Calculations on gaseous AsMe2(NiPr2) (name: (diisopropylamino)dimethylarsine) with G0W0@ωB97X-D3(BJ)//ωB97X-D3(BJ) yield a binding energy of occupied level 1 (counted from the highest, with levels of like energy grouped) of 7.8 eV, a binding energy of occupied level 2 (counted from the highest, with levels of like energy grouped) of 8.6 eV, a binding energy of occupied level 3 (counted from the highest, with levels of like energy grouped) of 11.0 eV, a binding energy of occupied level 4 (counted from the highest, with levels of like energy grouped) of 11.2 eV, a binding energy of occupied level 5 (counted from the highest, with levels of like energy grouped) of 11.9 eV and a binding energy of occupied level 6 (counted from the highest, with levels of like energy grouped) of 12.7 eV. With G0W0@ωB97X-D3(BJ)//ωB97X-D3(BJ), we obtain for gaseous AlHMe (name: hydrido(methyl)aluminium) (remark: not checked against measurements) a binding energy of occupied level 1 (counted from the highest, with levels of like energy grouped) of 7.7 eV, a binding energy of occupied level 2 (counted from the highest, with levels of like energy grouped) of 10.5 eV, a binding energy of occupied level 3 (counted from the highest, with levels of like energy grouped) of 10.9 eV, a binding energy of occupied level 4 (counted from the highest, with levels of like energy grouped) of 13.1 eV, a binding energy of occupied level 5 (counted from the highest, with levels of like energy grouped) of 13.8 eV and a binding energy of occupied level 6 (counted from the highest, with levels of like energy grouped) of 14.1 eV. Calculations on gaseous TiCpH2 (name: (cyclopentadienyl)dihydridotitanium) with G0W0@ωB97X-D3(BJ)//ωB97X-D3(BJ) (remark: not checked against measurements) yield a binding energy of occupied level 1 (counted from the highest, with levels of like energy grouped) of 7.8 eV, a binding energy of occupied level 2 (counted from the highest, with levels of like energy grouped) of 9.6 eV, a binding energy of occupied level 3 (counted from the highest, with levels of like energy grouped) of 9.6 eV, a binding energy of occupied level 4 (counted from the highest, with levels of like energy grouped) of 9.7 eV, a binding energy of occupied level 5 (counted from the highest, with levels of like energy grouped) of 9.8 eV and a binding energy of occupied level 6 (counted from the highest, with levels of like energy grouped) of 10.3 eV. Calculations on gaseous MoHF2 (name: difluorohydridomolybdenum) with G0W0@ωB97X-D3(BJ)//ωB97X-D3(BJ) (remark: not checked against measurements) yield a binding energy of occupied level 1 (counted from the highest, with levels of like energy grouped) of 9.4 eV, a binding energy of occupied level 2 (counted from the highest, with levels of like energy grouped) of 9.7 eV, a binding energy of occupied level 3 (counted from the highest, with levels of like energy grouped) of 10.2 eV, a binding energy of occupied level 4 (counted from the highest, with levels of like energy grouped) of 12.1 eV, a binding energy of occupied level 5 (counted from the highest, with levels of like energy grouped) of 12.5 eV and a binding energy of occupied level 6 (counted from the highest, with levels of like energy grouped) of 14.9 eV. Calculations on gaseous GeMe3(NMe2) (name: (dimethylamino)trimethylgermane) with G0W0@ωB97X-D3(BJ)//ωB97X-D3(BJ) yield a binding energy of occupied level 1 (counted from the highest, with levels of like energy grouped) of 8.2 eV, a binding energy of occupied level 2 (counted from the highest, with levels of like energy grouped) of 10.6 eV, a binding energy of occupied level 3 (counted from the highest, with levels of like energy grouped) of 11.3 eV, a binding energy of occupied level 4 (counted from the highest, with levels of like energy grouped) of 12.8 eV, a binding energy of occupied level 5 (counted from the highest, with levels of like energy grouped) of 13.7 eV and a binding energy of occupied level 6 (counted from the highest, with levels of like energy grouped) of 13.9 eV. With G0W0@ωB97X-D3(BJ)//ωB97X-D3(BJ), we obtain for gaseous FeH(CO) (name: carbonylhydridoiron) (remark: not checked against measurements) a binding energy of occupied level 1 (counted from the highest, with levels of like energy grouped) of 8.1 eV, a binding energy of occupied level 2 (counted from the highest, with levels of like energy grouped) of 9.4 eV, a binding energy of occupied level 3 (counted from the highest, with levels of like energy grouped) of 9.8 eV, a binding energy of occupied level 4 (counted from the highest, with levels of like energy grouped) of 10.4 eV, a binding energy of occupied level 5 (counted from the highest, with levels of like energy grouped) of 10.6 eV and a binding energy of occupied level 6 (counted from the highest, with levels of like energy grouped) of 11.9 eV. With G0W0@ωB97X-D3(BJ)//ωB97X-D3(BJ), we obtain for gaseous GeHI2 (name: diiodogermyl radical) (remark: not checked against measurements) a binding energy of occupied level 1 (counted from the highest, with levels of like energy grouped) of 8.6 eV, a binding energy of occupied level 2 (counted from the highest, with levels of like energy grouped) of 9.8 eV, a binding energy of occupied level 3 (counted from the highest, with levels of like energy grouped) of 10.2 eV, a binding energy of occupied level 4 (counted from the highest, with levels of like energy grouped) of 10.6 eV, a binding energy of occupied level 5 (counted from the highest, with levels of like energy grouped) of 11.1 eV and a binding energy of occupied level 6 (counted from the highest, with levels of like energy grouped) of 11.7 eV. Calculations on gaseous SnMe3(NMe2) (name: (dimethylamido)trimethyltin) with G0W0@ωB97X-D3(BJ)//ωB97X-D3(BJ) yield a binding energy of occupied level 1 (counted from the highest, with levels of like energy grouped) of 8.0 eV. Calculations on gaseous La(tBu)Cl2 (name: (tert-butyl)dichlorolanthanum) with G0W0@ωB97X-D3(BJ)//ωB97X-D3(BJ) (remark: not checked against measurements) yield a binding energy of occupied level 1 (counted from the highest, with levels of like energy grouped) of 7.9 eV, a binding energy of occupied level 2 (counted from the highest, with levels of like energy grouped) of 10.8 eV, a binding energy of occupied level 3 (counted from the highest, with levels of like energy grouped) of 11.0 eV, a binding energy of occupied level 4 (counted from the highest, with levels of like energy grouped) of 11.2 eV, a binding energy of occupied level 5 (counted from the highest, with levels of like energy grouped) of 11.6 eV and a binding energy of occupied level 6 (counted from the highest, with levels of like energy grouped) of 12.3 eV. Calculations on gaseous HfHCl2 (name: dichlorohydridohafnium) with G0W0@ωB97X-D3(BJ)//ωB97X-D3(BJ) (remark: not checked against measurements) yield a binding energy of occupied level 1 (counted from the highest, with levels of like energy grouped) of 7.9 eV, a binding energy of occupied level 2 (counted from the highest, with levels of like energy grouped) of 11.3 eV, a binding energy of occupied level 3 (counted from the highest, with levels of like energy grouped) of 12.4 eV, a binding energy of occupied level 4 (counted from the highest, with levels of like energy grouped) of 12.6 eV, a binding energy of occupied level 5 (counted from the highest, with levels of like energy grouped) of 13.1 eV and a binding energy of occupied level 6 (counted from the highest, with levels of like energy grouped) of 13.9 eV. With G0W0@ωB97X-D3(BJ)//ωB97X-D3(BJ), we obtain for gaseous ZrCl3(hmds) (name: (bis(trimethylsilyl)amido)trichlorozirconium) (remark: not checked against measurements) a binding energy of occupied level 1 (counted from the highest, with levels of like energy grouped) of 9.8 eV, a binding energy of occupied level 2 (counted from the highest, with levels of like energy grouped) of 10.7 eV, a binding energy of occupied level 3 (counted from the highest, with levels of like energy grouped) of 11.1 eV, a binding energy of occupied level 4 (counted from the highest, with levels of like energy grouped) of 11.2 eV, a binding energy of occupied level 5 (counted from the highest, with levels of like energy grouped) of 11.4 eV and a binding energy of occupied level 6 (counted from the highest, with levels of like energy grouped) of 11.6 eV. With G0W0@ωB97X-D3(BJ)//ωB97X-D3(BJ), we obtain for gaseous GeCl2(NMe2) (name: dichloro(dimethylamido)germanium) (remark: not checked against measurements) a binding energy of occupied level 1 (counted from the highest, with levels of like energy grouped) of 8.5 eV, a binding energy of occupied level 2 (counted from the highest, with levels of like energy grouped) of 9.3 eV, a binding energy of occupied level 3 (counted from the highest, with levels of like energy grouped) of 10.2 eV, a binding energy of occupied level 4 (counted from the highest, with levels of like energy grouped) of 11.5 eV, a binding energy of occupied level 5 (counted from the highest, with levels of like energy grouped) of 11.8 eV and a binding energy of occupied level 6 (counted from the highest, with levels of like energy grouped) of 11.8 eV.